DFT results

Compound & Case & Functional & Remark & Thermodynamic threshold (T = 0 K) [eV] \\
\hline
the gas-phase ion-pair formation e⁻ + nPr → C3H6⁺ + H⁻ + e⁻ & parent molecule: propyl radical & r²SCAN-D4//ωB97X-D3(BJ) & not checked against measurements & 10.21 \\
dissociative electron ionisation of an isolated BH$_{2}$I molecule giving neutral BH$_{2}$, I⁺ and 2 outgoing electrons & - & ωB97M-V//ωB97X-D3(BJ) & not checked against measurements & 13.99 \\
the gas-phase dissociative electron attachment e⁻ + AsH2(CF3) → AsH2⁻ + CF3 & - & PBE0-D3(BJ)//ωB97X-D3(BJ) & not checked against measurements & 1.43 \\
gas-phase dissociative ionization e⁻ + AlH2(SMe) → AlH(SMe) + H⁺ + 2 e⁻ & - & r²SCAN-D4//ωB97X-D3(BJ) & not checked against measurements & 16.99 \\
gas-phase ion-pair formation e⁻ + BF3(SMe2) → BF2(SMe2)⁺ + F⁻ + e⁻ & - & ωB97M-V//ωB97X-D3(BJ) & not checked against measurements & 9.06 \\
gas-phase ion-pair formation e⁻ + BMe(NMe2) → BMe⁺ + NMe2⁻ + e⁻ & - & ωB97M-V//ωB97X-D3(BJ) & not checked against measurements & 12.34 \\
electron-attachment-induced cleavage of vapor-phase NFBr$_{2}$ into neutral NFBr and the atomic bromine anion & - & B2GP-PLYP-D3(BJ)//ωB97X-D3(BJ) & not checked against measurements & -2.14 \\
gas-phase dissociative ionization e⁻ + TiCpCl → TiCl⁺ + Cp + 2 e⁻ & - & PBE0-D3(BJ)//ωB97X-D3(BJ) & not checked against measurements & 11.58 \\